First-principles data

α-SnSe, two-dimensional crystal, 1 layer / r2SCAN+rVV10 / average nearest-neighbor distance ⟨dNN⟩: 2.696 Å / thickness between the outermost atoms: 2.909 Å / unit-cell edge length a: 4.185 Å / lattice constant b: 4.463 Å
ordered In₀.₆Ga₀.₄P₀.₄Sb₀.₆ [C2], neutral P-on-Sb antisite (P_Sb) (site 1 of 2), 30-atom cell, from the pure elements / PET-MAD-S 1.6 (machine-learned potential) / E_f: -0.16 eV
antiferrodistortive SrTiO₃, Br atom occupying an O lattice site (Br_O) (6-fold site), 1 in 24 / MACE-MPA-0 (machine-learned potential) / energy of substitution: 4.85 eV
ZrGeO₄ [C2/c], Cu atom occupying a Zr lattice site (Cu_Zr), 1 in 4 / DD-r2SCANH (remark: doubtful: the step to a band edge, which was taken from another method's bands, may not hold here) / calculated energy gap between occupied and unoccupied states: 0.000 eV